Simulation summary

Hf (P63/mmc), interstitial Cr
functional: PBEsol on r²SCAN geometries
μ(Cr): 0 μB

nickel monoaluminide (NiAl) (No. 221), Cr diffusing by the vacancy mechanism, on Ni's site, paired with a vacancy of Ni
functional: r2SCAN
magnetic moment of Cr at the transition state: 2.95 μB
defect relaxation volume in the saddle-point configuration: 8.8 Å3
nearest chromium-aluminum distance at the transition state: 2.54 Å
nearest chromium-nickel distance at the transition state: 2.80 Å